Simulation summary

Ru(0001), with a full layer of H in fcc hollows, surface Ru atom (bonded to 3 H and 9 Ru, and to Cl of the adsorbate; 0.1 Å above the adsorbate-free surface's top heavy atom) beside reacted Cl2 (split into 2 × Cl (on Ru)), coverage 0.99 per nm² by r2SCAN+rVV10 (remark: other products may be lower) → length of the shortest ruthenium–hydrogen bond 1.89 Å, Ru-H bond length (max) 1.97 Å, smallest bonded Ru–Ru distance 2.67 Å, maximum bond distance r_max(Ru–Ru) 2.75 Å, Ru(surface)-Cl(adsorbate) bond distance 2.48 Å